DFT results

HSE run on Mg2Zn3SSe4 (11-20) surface [R3m], 8.0 Å film finished: surface energy γ = 0.38 J/m^2
HSE run on V7Pt [I4/mmm], (100) surface, 6.3 Å film (remark: doubtful: it includes the strain energy of another functional's geometry) finished: surface energy γ = 3.01 J/m^2
r²SCAN run on Sc2BiSe (10-10) surface [R-3m], 4.6 Å film finished: surface energy γ = 0.72 J/m^2
LDA run on ZrCoGe (001) surface [P4/nmm], 12.8 Å film (remark: doubtful: it includes the strain energy of another functional's geometry) finished: surface energy γ = 1.47 J/m^2
PET-OMat-S (machine-learned potential) run on RhCu5 (010) surface [C2/m], 5.4 Å film finished: surface energy γ = 1.72 J/m^2
LDA run on Cu2HgGeS2Te2 (110) surface [Fmm2], 11.6 Å film (remark: doubtful: it includes the strain energy of another functional's geometry) finished: surface energy γ = 0.60 J/m^2
HSEsol run on AuCu2Zn (100) surface [I-4m2], 9.4 Å film (remark: doubtful: it includes the strain energy of another functional's geometry) finished: surface energy γ = 1.41 J/m^2
HSEsol run on HfZr4C4N (110) surface [I4/mmm], 7.0 Å film (remark: doubtful: it includes the strain energy of another functional's geometry) finished: surface energy γ = 1.89 J/m^2
r²SCAN run on K2Na2ThO4 (001) surface [C2/m], 7.1 Å film finished: surface energy γ = 0.33 J/m^2
GGA-PBEsol run on V2Mo2Al3 (0001) surface [R-3m], 12.3 Å film finished: surface energy γ = 2.17 J/m^2
MS-PBEl run on TaWMo [I4mm], (110) surface, 13.5 Å film (remark: doubtful: it includes the strain energy of another functional's geometry) finished: surface energy γ = 3.13 J/m^2
GGA-PBEsol run on In2PSb (110) surface [I-42d], 4.4 Å film finished: surface energy γ = 0.44 J/m^2
PET-OMAD-S (machine-learned potential) run on La3Pt3P2 (001) surface [Cmcm], 7.7 Å film finished: surface energy γ = 1.03 J/m^2
GGA-PBEsol run on NbAu4 (110) surface [I4/m], 9.0 Å film finished: surface energy γ = 1.31 J/m^2
GGA-PBEsol run on RuRh2 (11-20) surface [P-3m1], 4.0 Å film finished: surface energy γ = 2.94 J/m^2
GGA-PBEsol run on SrUO4 [R-3m], (11-20) surface, 3.9 Å film finished: surface energy γ = 0.68 J/m^2